Relaxed structures from a DFT study of Mn at the Σ7 (321)[-111] symmetric tilt grain boundary in bcc Mo

They can include metastable forms and reference structures, such as a clean host or a free molecule. Learned potentials proposed many of the starting structures, and made any amorphous part.

A periodic cell (MnMo149, net moment 2.4 μB), relaxed in r2SCAN with the first 20 atoms held:
150
Lattice="7.2764 6.8065 0 -6.3669 6.8065 0 0 0 25.7458" pbc="T T T"
Mo -0.894 1.156 0.536
Mo -4.533 7.961 0.536
Mo -1.804 7.962 0.536
Mo 0.925 7.962 0.536
Mo 3.654 7.962 0.536
Mo -1.869 3.673 0.943
Mo 0.859 3.672 0.943
Mo 3.588 3.673 0.943
Mo -0.05 10.479 0.943
Mo 2.678 10.479 0.943
Mo 0.036 1.312 23.963
Mo -3.602 8.119 23.963
Mo -0.873 8.119 23.963
Mo 1.855 8.119 23.963
Mo 4.584 8.119 23.963
Mo -2.767 5.698 24.999
Mo -0.039 5.698 24.999
Mo 2.69 5.698 24.999
Mo 5.419 5.698 24.999
Mo 1.78 12.504 24.999
Mo -5.473 5.995 2.048
Mo -2.744 5.995 2.046
Mo -0.015 5.996 2.048
Mo 2.713 5.996 2.047
Mo 5.441 5.995 2.047
Mo -0.019 1.681 2.902
Mo -3.657 8.488 2.902
Mo -0.928 8.487 2.902
Mo 1.801 8.487 2.902
Mo 4.528 8.488 2.902
Mo -3.647 4.067 3.642
Mo -0.918 4.066 3.641
Mo 1.811 4.066 3.642
Mo -1.828 10.873 3.643
Mo 0.901 10.872 3.643
Mo -4.577 6.499 4.544
Mo -1.847 6.499 4.545
Mo 0.881 6.498 4.545
Mo 3.609 6.499 4.546
Mo 6.338 6.499 4.545
Mo -1.847 2.132 5.381
Mo 0.882 2.132 5.38
Mo -2.754 8.938 5.381
Mo -0.025 8.938 5.381
Mo 2.701 8.939 5.382
Mo -2.747 4.549 6.2
Mo 2.713 4.549 6.202
Mo -0.015 4.55 6.202
Mo -0.928 11.355 6.202
Mo 1.799 11.356 6.202
Mo -0.023 0.184 7.059
Mo -3.659 6.99 7.056
Mo -0.927 6.989 7.059
Mo 1.801 6.99 7.064
Mo 4.526 6.989 7.061
Mo -0.933 2.61 7.926
Mo 1.796 2.611 7.924
Mo -1.838 9.415 7.929
Mo 0.887 9.415 7.931
Mo 3.613 9.414 7.93
Mo -4.567 5.02 8.712
Mo -1.831 5.023 8.711
Mo 0.9 5.019 8.718
Mo 3.62 5.02 8.726
Mo -0.025 11.826 8.724
Mo -5.469 7.484 9.568
Mo -2.736 7.485 9.566
Mo 0 7.48 9.58
Mo 2.718 7.476 9.582
Mo 5.444 7.482 9.576
Mo -2.739 3.062 10.531
Mo -0.013 3.063 10.531
Mo 2.718 3.058 10.527
Mo -0.918 9.862 10.548
Mo 1.812 9.866 10.545
Mo -3.682 5.468 11.102
Mo -0.952 5.469 11.102
Mo 4.468 5.463 11.142
Mo 0.855 12.274 11.112
Mo 1.778 5.456 11.153
Mo -0.883 1.112 12.117
Mo -4.529 7.908 12.107
Mo -1.794 7.907 12.123
Mo 0.958 7.893 12.139
Mo 3.676 7.901 12.147
Mo -2.757 5.69 13.417
Mo -0.022 5.679 13.417
Mn 2.711 5.697 13.432
Mo 5.433 5.695 13.42
Mo 1.807 12.492 13.416
Mo -2.66 9.989 13.727
Mo -1.758 3.174 13.793
Mo 0.988 3.21 13.771
Mo 0.052 9.972 13.789
Mo 2.78 9.971 13.803
Mo -1.801 7.648 14.906
Mo 0.944 7.627 14.898
Mo 3.665 7.649 14.9
Mo -4.527 7.659 14.904
Mo 6.392 7.657 14.906
Mo 1.839 5.14 15.743
Mo 4.54 5.153 15.733
Mo -3.619 5.14 15.765
Mo -0.892 5.135 15.764
Mo 0.924 11.948 15.758
Mo 0.008 2.757 16.497
Mo 2.737 2.764 16.49
Mo -0.898 9.56 16.484
Mo 1.828 9.562 16.498
Mo 4.553 9.559 16.504
Mo -5.428 7.124 17.4
Mo -2.702 7.127 17.4
Mo 0.03 7.124 17.394
Mo 2.756 7.119 17.399
Mo 5.487 7.123 17.4
Mo -1.793 4.68 18.237
Mo 0.935 4.676 18.24
Mo 3.662 4.679 18.23
Mo 0.017 11.486 18.227
Mo 2.75 11.485 18.237
Mo -0.896 2.257 19.055
Mo 1.833 2.259 19.055
Mo -1.804 9.064 19.051
Mo 0.922 9.062 19.054
Mo 3.651 9.062 19.054
Mo -3.622 6.619 19.915
Mo -0.893 6.617 19.914
Mo 1.837 6.619 19.912
Mo 4.565 6.618 19.914
Mo 0.926 13.424 19.915
Mo -2.712 4.186 20.785
Mo 0.018 4.186 20.785
Mo 2.748 4.186 20.782
Mo -0.892 10.992 20.783
Mo 1.835 10.993 20.782
Mo 0.917 1.775 21.569
Mo -2.72 8.581 21.567
Mo 0.008 8.58 21.567
Mo 2.736 8.58 21.568
Mo 5.465 8.58 21.568
Mo -4.545 6.108 22.431
Mo -1.816 6.108 22.431
Mo 0.913 6.108 22.43
Mo 3.64 6.108 22.43
Mo 6.37 6.109 22.431
Mo -0.915 3.729 23.401
Mo 1.813 3.729 23.401
Mo -1.826 10.536 23.4
Mo 0.903 10.536 23.4
Mo 3.631 10.536 23.399

A periodic cell (MnMo149, net moment 2.6 μB), relaxed in r2SCAN with the first 20 atoms held:
150
Lattice="7.2764 6.8065 0 -6.3669 6.8065 0 0 0 25.7458" pbc="T T T"
Mo -0.894 1.156 0.536
Mo -4.533 7.961 0.536
Mo -1.804 7.962 0.536
Mo 0.925 7.962 0.536
Mo 3.654 7.962 0.536
Mo -1.869 3.673 0.943
Mo 0.859 3.672 0.943
Mo 3.588 3.673 0.943
Mo -0.05 10.479 0.943
Mo 2.678 10.479 0.943
Mo 0.036 1.312 23.963
Mo -3.602 8.119 23.963
Mo -0.873 8.119 23.963
Mo 1.855 8.119 23.963
Mo 4.584 8.119 23.963
Mo -2.767 5.698 24.999
Mo -0.039 5.698 24.999
Mo 2.69 5.698 24.999
Mo 5.419 5.698 24.999
Mo 1.78 12.504 24.999
Mo -5.479 6.01 2.048
Mo -2.75 6.01 2.048
Mo -0.022 6.01 2.046
Mo 2.708 6.011 2.048
Mo 5.435 6.01 2.049
Mo -0.026 1.706 2.899
Mo -3.665 8.511 2.9
Mo -0.936 8.513 2.9
Mo 1.793 8.513 2.9
Mo 4.522 8.514 2.899
Mo -3.655 4.095 3.643
Mo -0.926 4.095 3.64
Mo 1.803 4.093 3.637
Mo -1.834 10.901 3.643
Mo 0.894 10.9 3.642
Mo -4.585 6.534 4.543
Mo -1.857 6.536 4.542
Mo 0.873 6.536 4.543
Mo 3.601 6.536 4.544
Mo 6.33 6.535 4.543
Mo -1.856 2.173 5.382
Mo 0.873 2.175 5.382
Mo -2.766 8.983 5.382
Mo -0.038 8.983 5.382
Mo 2.691 8.982 5.381
Mo -2.758 4.597 6.199
Mo -0.026 4.598 6.193
Mo 2.704 4.597 6.192
Mo -0.936 11.402 6.198
Mo 1.783 11.405 6.208
Mo -0.028 0.234 7.054
Mo -3.669 7.044 7.057
Mo -0.943 7.05 7.057
Mo 4.516 7.043 7.055
Mo 1.785 7.051 7.055
Mo -0.947 2.664 7.927
Mo 1.783 2.667 7.93
Mo -1.854 9.481 7.937
Mo 0.875 9.477 7.939
Mo 3.601 9.477 7.931
Mo -4.581 5.081 8.71
Mo -1.844 5.077 8.698
Mo 0.88 5.073 8.688
Mo 3.597 5.069 8.685
Mo -0.056 11.894 8.736
Mo 2.724 7.543 9.569
Mo -5.469 7.566 9.57
Mo -2.749 7.568 9.571
Mo -0.028 7.567 9.568
Mo 5.445 7.561 9.561
Mo -2.746 3.118 10.549
Mo -0.005 3.122 10.555
Mo 2.739 3.157 10.583
Mo -0.92 9.94 10.6
Mo 1.8 9.93 10.562
Mo 1.744 5.554 11.05
Mn 4.441 5.59 11.023
Mo -3.686 5.54 11.078
Mo -0.972 5.538 11.071
Mo 0.833 12.347 11.091
Mo -0.909 1.105 12.117
Mo -4.53 7.925 12.134
Mo -1.795 7.927 12.138
Mo 0.944 7.919 12.128
Mo 3.661 7.923 12.126
Mo 2.769 5.584 13.324
Mo 5.462 5.554 13.338
Mo -2.737 5.622 13.391
Mo 0.009 5.615 13.378
Mo 1.817 12.423 13.39
Mo -1.76 3.113 13.827
Mo 0.961 3.103 13.824
Mo -2.679 9.902 13.839
Mo 0.056 9.912 13.821
Mo 2.793 9.918 13.831
Mo -4.522 7.573 14.913
Mo -1.784 7.571 14.915
Mo 0.953 7.563 14.9
Mo 3.673 7.564 14.89
Mo 6.387 7.562 14.89
Mo 1.855 5.088 15.738
Mo 4.584 5.085 15.726
Mo -3.609 5.087 15.76
Mo -0.879 5.085 15.753
Mo 0.935 11.893 15.753
Mo 0.018 2.699 16.502
Mo 2.748 2.7 16.507
Mo -0.887 9.503 16.503
Mo 1.84 9.502 16.499
Mo 4.569 9.502 16.5
Mo -5.424 7.073 17.401
Mo -2.692 7.072 17.405
Mo 0.041 7.069 17.4
Mo 2.771 7.067 17.392
Mo 5.494 7.069 17.393
Mo -1.785 4.632 18.237
Mo 0.943 4.633 18.233
Mo 3.67 4.633 18.233
Mo 0.03 11.439 18.234
Mo 2.76 11.438 18.236
Mo -0.889 2.216 19.056
Mo 1.839 2.216 19.057
Mo -1.797 9.023 19.058
Mo 0.933 9.021 19.055
Mo 3.66 9.021 19.055
Mo -3.616 6.583 19.916
Mo -0.886 6.583 19.916
Mo 1.843 6.583 19.915
Mo 4.571 6.583 19.913
Mo 0.931 13.389 19.915
Mo -2.706 4.159 20.786
Mo 0.023 4.159 20.787
Mo 2.752 4.159 20.783
Mo -0.886 10.965 20.785
Mo 1.841 10.964 20.786
Mo 0.922 1.751 21.568
Mo -2.716 8.557 21.568
Mo 0.013 8.556 21.568
Mo 2.741 8.556 21.567
Mo 5.469 8.556 21.567
Mo -4.542 6.093 22.433
Mo -1.813 6.093 22.434
Mo 0.916 6.093 22.433
Mo 3.644 6.092 22.433
Mo 6.372 6.093 22.433
Mo -0.913 3.721 23.404
Mo 1.815 3.721 23.405
Mo -1.823 10.528 23.402
Mo 0.906 10.528 23.404
Mo 3.635 10.527 23.404

A periodic cell (MnMo150, net moment 1.2 μB), relaxed in r2SCAN with the first 20 atoms held:
151
Lattice="7.2764 6.8065 0 -6.3669 6.8065 0 0 0 25.7458" pbc="T T T"
Mo -0.894 1.156 0.536
Mo -4.533 7.961 0.536
Mo -1.804 7.962 0.536
Mo 0.925 7.962 0.536
Mo 3.654 7.962 0.536
Mo -1.869 3.673 0.943
Mo 0.859 3.672 0.943
Mo 3.588 3.673 0.943
Mo -0.05 10.479 0.943
Mo 2.678 10.479 0.943
Mo 0.036 1.312 23.963
Mo -3.602 8.119 23.963
Mo -0.873 8.119 23.963
Mo 1.855 8.119 23.963
Mo 4.584 8.119 23.963
Mo -2.767 5.698 24.999
Mo -0.039 5.698 24.999
Mo 2.69 5.698 24.999
Mo 5.419 5.698 24.999
Mo 1.78 12.504 24.999
Mo -5.466 6.004 2.03
Mo -2.736 6.007 2.033
Mo -0.007 6.005 2.03
Mo 2.722 6.003 2.029
Mo 5.449 6.003 2.031
Mo -0.01 1.695 2.88
Mo -3.647 8.504 2.88
Mo -0.92 8.505 2.883
Mo 1.806 8.502 2.881
Mo 4.533 8.501 2.883
Mo -3.639 4.083 3.613
Mo -0.909 4.083 3.615
Mo 1.821 4.084 3.617
Mo -1.819 10.89 3.62
Mo 0.907 10.889 3.62
Mo -4.564 6.521 4.516
Mo -1.836 6.524 4.513
Mo 0.894 6.522 4.513
Mo 3.623 6.52 4.517
Mo 6.349 6.521 4.514
Mo -1.829 2.157 5.338
Mo 0.904 2.158 5.337
Mo -2.738 8.967 5.349
Mo -0.016 8.967 5.353
Mo 2.712 8.965 5.351
Mo -2.731 4.58 6.151
Mo 0.006 4.581 6.155
Mo 2.731 4.579 6.164
Mo -0.91 11.385 6.173
Mo 1.811 11.392 6.16
Mo 0 0.216 7.018
Mo -3.643 7.028 7.019
Mo -0.912 7.033 7.017
Mo 1.814 7.02 7.017
Mo 4.546 7.014 7.016
Mo -0.89 2.636 7.84
Mo 3.62 9.444 7.835
Mo 1.832 2.646 7.864
Mo -1.827 9.463 7.897
Mo 0.896 9.455 7.895
Mo -1.811 5.075 8.617
Mo -4.55 5.068 8.656
Mo 0.93 5.064 8.654
Mo 3.653 5.061 8.68
Mo 0.011 11.861 8.685
Mo -5.438 7.517 9.539
Mo -2.729 7.542 9.541
Mo 2.733 7.52 9.526
Mo 5.483 7.515 9.523
Mo 0.012 7.558 9.532
Mo -2.751 3.088 10.255
Mo 0.1 3.098 10.393
Mo 2.771 3.103 10.515
Mo -0.896 9.918 10.529
Mo 1.821 9.913 10.491
Mo -0.909 5.602 10.992
Mo -3.638 5.499 11.076
Mo 1.8 5.547 11.06
Mo 4.526 5.55 11.085
Mo 0.898 12.328 11.088
Mo -0.85 1.173 12.092
Mo -4.497 7.929 12.109
Mo -1.754 7.932 12.139
Mo 0.994 7.944 12.118
Mo 3.729 8 12.123
Mn -1.688 3.677 12.233
Mo -0.048 5.596 13.409
Mo -2.766 5.714 13.447
Mo 2.685 5.656 13.399
Mo 5.43 5.675 13.407
Mo 1.802 12.492 13.419
Mo -2.728 9.951 13.833
Mo 0.022 9.954 13.838
Mo 0.903 3.12 13.856
Mo 2.727 9.961 13.868
Mo -1.9 3.104 14.343
Mo -4.567 7.62 14.945
Mo -1.83 7.625 14.943
Mo 0.879 7.608 14.908
Mo 3.59 7.581 14.955
Mo 6.351 7.561 14.986
Mo -3.669 5.131 15.843
Mo -0.911 5.139 15.832
Mo 1.803 5.103 15.776
Mo 4.533 5.103 15.778
Mo 0.902 11.917 15.786
Mo 2.705 2.725 16.536
Mo -0.936 9.536 16.525
Mo 1.779 9.526 16.536
Mo 0.012 2.708 16.611
Mo 4.496 9.507 16.657
Mo -2.733 7.101 17.444
Mo 0.001 7.096 17.435
Mo 2.711 7.075 17.435
Mo -5.46 7.092 17.455
Mo 5.452 7.074 17.453
Mo 3.633 4.647 18.266
Mo -1.821 4.656 18.301
Mo 0.912 4.651 18.281
Mo -0.004 11.452 18.27
Mo 2.714 11.461 18.294
Mo -0.915 2.228 19.114
Mo 1.82 2.232 19.105
Mo -1.829 9.041 19.083
Mo 0.893 9.035 19.085
Mo 3.617 9.033 19.107
Mo -0.912 6.598 19.948
Mo 1.813 6.594 19.947
Mo 4.541 6.59 19.947
Mo -3.642 6.598 19.951
Mo 0.903 13.402 19.952
Mo -2.729 4.17 20.822
Mo 0.003 4.168 20.821
Mo 2.73 4.168 20.815
Mo -0.911 10.973 20.811
Mo 1.815 10.976 20.82
Mo 0.908 1.759 21.593
Mo -2.729 8.566 21.59
Mo -0.006 8.566 21.585
Mo 2.721 8.565 21.588
Mo 5.451 8.566 21.593
Mo 3.631 6.096 22.45
Mo -4.556 6.097 22.452
Mo -1.827 6.097 22.453
Mo 0.902 6.097 22.452
Mo 6.357 6.096 22.452
Mo -0.919 3.723 23.425
Mo 1.809 3.723 23.423
Mo -1.83 10.528 23.422
Mo 0.898 10.529 23.42
Mo 3.627 10.528 23.425

A periodic cell (MnMo149, net moment 3 μB), relaxed in r2SCAN with the first 20 atoms held:
150
Lattice="7.2764 6.8065 0 -6.3669 6.8065 0 0 0 25.7458" pbc="T T T"
Mo -0.894 1.156 0.536
Mo -4.533 7.961 0.536
Mo -1.804 7.962 0.536
Mo 0.925 7.962 0.536
Mo 3.654 7.962 0.536
Mo -1.869 3.673 0.943
Mo 0.859 3.672 0.943
Mo 3.588 3.673 0.943
Mo -0.05 10.479 0.943
Mo 2.678 10.479 0.943
Mo 0.036 1.312 23.963
Mo -3.602 8.119 23.963
Mo -0.873 8.119 23.963
Mo 1.855 8.119 23.963
Mo 4.584 8.119 23.963
Mo -2.767 5.698 24.999
Mo -0.039 5.698 24.999
Mo 2.69 5.698 24.999
Mo 5.419 5.698 24.999
Mo 1.78 12.504 24.999
Mo -5.475 5.997 2.046
Mo -2.747 5.997 2.045
Mo -0.018 5.997 2.046
Mo 2.71 5.997 2.046
Mo 5.439 5.996 2.045
Mo -0.022 1.683 2.9
Mo -3.66 8.49 2.899
Mo -0.931 8.49 2.9
Mo 1.797 8.49 2.9
Mo 4.525 8.49 2.9
Mo -3.651 4.07 3.639
Mo -0.922 4.069 3.638
Mo 1.806 4.069 3.639
Mo -1.832 10.876 3.639
Mo 0.897 10.876 3.638
Mo -4.581 6.503 4.541
Mo -1.852 6.504 4.542
Mo 0.876 6.503 4.542
Mo 3.604 6.503 4.542
Mo 6.333 6.503 4.541
Mo -1.852 2.137 5.376
Mo 0.878 2.137 5.377
Mo -2.76 8.944 5.377
Mo -0.032 8.944 5.377
Mo 2.695 8.943 5.378
Mo -2.751 4.555 6.195
Mo -0.024 4.555 6.197
Mo 2.705 4.555 6.196
Mo -0.934 11.361 6.196
Mo 1.796 11.361 6.196
Mo -0.027 0.19 7.051
Mo -3.663 6.996 7.053
Mo -0.937 6.997 7.058
Mo 1.789 6.997 7.057
Mo 4.519 6.996 7.054
Mo -0.939 2.617 7.92
Mo 1.791 2.615 7.92
Mo -1.849 9.421 7.925
Mo 0.878 9.422 7.926
Mo 3.608 9.424 7.922
Mo -4.568 5.028 8.703
Mo -1.839 5.028 8.713
Mo 0.886 5.028 8.708
Mo 3.612 5.027 8.708
Mo -0.027 11.832 8.704
Mo -5.477 7.488 9.562
Mo -2.746 7.491 9.577
Mo -0.024 7.492 9.582
Mo 2.708 7.492 9.569
Mo 5.436 7.493 9.564
Mo -2.743 3.066 10.527
Mo -0.017 3.066 10.52
Mo 2.709 3.065 10.528
Mo -0.93 9.869 10.544
Mo 1.803 9.878 10.53
Mo -3.684 5.476 11.106
Mo -0.957 5.47 11.116
Mo 1.757 5.471 11.111
Mo 4.49 5.474 11.1
Mo 0.858 12.286 11.09
Mo -0.897 1.102 12.12
Mo -4.54 7.911 12.111
Mo 0.93 7.919 12.125
Mo 3.657 7.914 12.12
Mo -1.819 7.92 12.168
Mo -2.764 5.678 13.42
Mo -0.051 5.731 13.45
Mo 2.698 5.682 13.423
Mo 5.443 5.668 13.414
Mo 1.792 12.462 13.412
Mo -2.702 9.991 13.74
Mo -1.77 3.168 13.791
Mo 0.957 3.166 13.777
Mo 0.013 9.934 13.835
Mo 2.772 9.959 13.8
Mo -4.534 7.627 14.893
Mn -1.76 7.646 14.943
Mo 0.963 7.643 14.933
Mo 3.667 7.637 14.916
Mo 6.396 7.639 14.909
Mo -3.61 5.146 15.768
Mo -0.894 5.128 15.775
Mo 1.839 5.134 15.77
Mo 4.569 5.134 15.768
Mo 0.933 11.939 15.77
Mo 0.02 2.745 16.5
Mo 2.767 2.716 16.461
Mo -0.888 9.563 16.512
Mo 1.839 9.556 16.513
Mo 4.56 9.552 16.505
Mo -5.425 7.116 17.4
Mo -2.707 7.11 17.424
Mo 0.009 7.121 17.389
Mo 2.763 7.112 17.413
Mo 5.492 7.116 17.406
Mo -1.79 4.667 18.245
Mo 0.946 4.661 18.234
Mo 3.666 4.669 18.24
Mo 0.028 11.479 18.245
Mo 2.754 11.473 18.243
Mo -0.891 2.251 19.057
Mo 1.835 2.253 19.058
Mo -1.804 9.056 19.057
Mo 0.927 9.053 19.063
Mo 3.657 9.055 19.063
Mo -3.616 6.611 19.917
Mo -0.886 6.608 19.921
Mo 1.834 6.612 19.913
Mo 4.568 6.61 19.92
Mo 0.933 13.419 19.919
Mo -2.709 4.182 20.786
Mo 0.021 4.181 20.788
Mo 2.748 4.179 20.788
Mo -0.89 10.986 20.787
Mo 1.84 10.988 20.788
Mo 0.922 1.767 21.566
Mo -2.719 8.576 21.567
Mo 0.01 8.576 21.57
Mo 2.739 8.575 21.571
Mo 5.469 8.576 21.571
Mo -4.543 6.105 22.436
Mo -1.814 6.106 22.431
Mo 0.915 6.104 22.434
Mo 3.642 6.106 22.432
Mo 6.371 6.105 22.434
Mo -0.914 3.728 23.4
Mo 1.814 3.727 23.403
Mo -1.824 10.534 23.403
Mo 0.903 10.534 23.404
Mo 3.633 10.535 23.404

A periodic cell (MnMo149, net moment 2.9 μB), relaxed in r2SCAN with the first 20 atoms held:
150
Lattice="7.2764 6.8065 0 -6.3669 6.8065 0 0 0 25.7458" pbc="T T T"
Mo -0.894 1.156 0.536
Mo -4.533 7.961 0.536
Mo -1.804 7.962 0.536
Mo 0.925 7.962 0.536
Mo 3.654 7.962 0.536
Mo -1.869 3.673 0.943
Mo 0.859 3.672 0.943
Mo 3.588 3.673 0.943
Mo -0.05 10.479 0.943
Mo 2.678 10.479 0.943
Mo 0.036 1.312 23.963
Mo -3.602 8.119 23.963
Mo -0.873 8.119 23.963
Mo 1.855 8.119 23.963
Mo 4.584 8.119 23.963
Mo -2.767 5.698 24.999
Mo -0.039 5.698 24.999
Mo 2.69 5.698 24.999
Mo 5.419 5.698 24.999
Mo 1.78 12.504 24.999
Mo -5.471 5.997 2.045
Mo -2.742 5.997 2.044
Mo -0.013 5.997 2.044
Mo 2.715 5.997 2.045
Mo 5.444 5.996 2.045
Mo -0.017 1.683 2.9
Mo -3.655 8.49 2.899
Mo -0.926 8.49 2.899
Mo 1.803 8.49 2.9
Mo 4.531 8.49 2.899
Mo -3.644 4.07 3.639
Mo -0.915 4.07 3.639
Mo 1.814 4.069 3.639
Mo -1.825 10.876 3.639
Mo 0.904 10.876 3.639
Mo -4.572 6.504 4.541
Mo -1.843 6.504 4.541
Mo 0.886 6.503 4.542
Mo 3.614 6.503 4.542
Mo 6.342 6.503 4.542
Mo -1.841 2.138 5.377
Mo 0.887 2.138 5.376
Mo -2.75 8.944 5.377
Mo -0.022 8.944 5.377
Mo 2.706 8.944 5.377
Mo -2.74 4.556 6.196
Mo -0.011 4.556 6.197
Mo 2.717 4.556 6.199
Mo -0.922 11.362 6.196
Mo 1.807 11.362 6.196
Mo -0.015 0.191 7.053
Mo -3.653 6.998 7.053
Mo -0.924 6.997 7.054
Mo 1.805 6.997 7.054
Mo 4.533 6.997 7.055
Mo -0.925 2.618 7.922
Mo 1.804 2.618 7.922
Mo -1.833 9.423 7.922
Mo 0.895 9.423 7.923
Mo 3.623 9.423 7.923
Mo -4.555 5.029 8.705
Mo -1.827 5.029 8.707
Mo 0.903 5.029 8.712
Mo 3.629 5.028 8.709
Mo -0.01 11.836 8.708
Mo -5.46 7.496 9.567
Mo -2.729 7.494 9.567
Mo 0.001 7.492 9.57
Mo 2.729 7.491 9.573
Mo 5.455 7.494 9.57
Mo -2.726 3.068 10.532
Mo 0.001 3.07 10.53
Mo 2.731 3.072 10.53
Mo -0.907 9.874 10.533
Mo 1.821 9.875 10.53
Mo -3.675 5.477 11.099
Mo -0.946 5.476 11.103
Mo 1.792 5.477 11.117
Mo 4.517 5.476 11.115
Mo 0.872 12.285 11.098
Mo -0.881 1.099 12.129
Mo -4.513 7.913 12.119
Mo -1.787 7.912 12.117
Mo 0.948 7.91 12.128
Mo 3.675 7.915 12.127
Mo -2.751 5.683 13.419
Mo -0.009 5.682 13.417
Mo 5.451 5.67 13.418
Mo 1.795 12.484 13.416
Mo 2.744 5.666 13.457
Mo 0.951 3.147 13.798
Mo -1.772 3.162 13.807
Mo -2.697 9.963 13.787
Mo 0.043 9.958 13.816
Mo 2.779 9.967 13.794
Mo -4.537 7.637 14.913
Mo -1.804 7.634 14.92
Mo 0.931 7.633 14.919
Mo 3.646 7.64 14.916
Mo 6.361 7.62 14.93
Mo -3.628 5.131 15.77
Mo -0.896 5.131 15.769
Mo 1.81 5.134 15.784
Mn 4.521 5.127 15.793
Mo 0.93 11.934 15.761
Mo 0.005 2.744 16.503
Mo 2.754 2.774 16.493
Mo -0.897 9.542 16.503
Mo 1.82 9.554 16.505
Mo 4.546 9.556 16.509
Mo -5.433 7.122 17.403
Mo -2.708 7.116 17.407
Mo 0.02 7.12 17.412
Mo 2.767 7.1 17.399
Mo 5.484 7.122 17.415
Mo -1.8 4.67 18.241
Mo 0.927 4.669 18.249
Mo -0.007 11.485 18.207
Mo 2.745 11.478 18.243
Mo 3.645 4.664 18.268
Mo -0.903 2.248 19.061
Mo 1.825 2.249 19.059
Mo -1.809 9.06 19.06
Mo 0.924 9.056 19.057
Mo 3.645 9.06 19.061
Mo -3.626 6.612 19.918
Mo -0.898 6.617 19.92
Mo 1.83 6.618 19.921
Mo 4.561 6.612 19.921
Mo 0.923 13.417 19.92
Mo -2.715 4.181 20.788
Mo 0.014 4.183 20.79
Mo 2.742 4.181 20.793
Mo -0.894 10.988 20.79
Mo 1.826 10.991 20.778
Mo 0.914 1.769 21.567
Mo -2.724 8.58 21.569
Mo 0.006 8.579 21.571
Mo 2.733 8.579 21.572
Mo 5.462 8.576 21.569
Mo -4.547 6.105 22.433
Mo -1.818 6.107 22.434
Mo 0.911 6.106 22.432
Mo 3.639 6.106 22.432
Mo 6.368 6.106 22.433
Mo -0.918 3.729 23.404
Mo 1.812 3.728 23.406
Mo -1.826 10.535 23.401
Mo 0.903 10.535 23.405
Mo 3.63 10.535 23.401
